Computed values

ring-C5 adsorbed on Ru(10-15) (ring-C5: a ring of bare carbon atoms) was studied in rev-vdW-DF2, where its Bader net charge Q_ads equals -1.38 e, its adsorbate-induced work function change, one adsorbate per 1.35 nm² equals 0.24 eV and its highest adsorbate normal-mode frequency (harmonic approximation) equals 965 cm⁻¹.